When CsKNa₂SeTe [P4mm] is calculated with DFT (PBEsol), the volume is 33.7 Å³/atom.